* Zr$_{3}$TiNb$_{4}$O$_{12}$N$_{4}$ (Cm, monoclinic): HSE ΔE$_{f}$ -2.6 eV/atom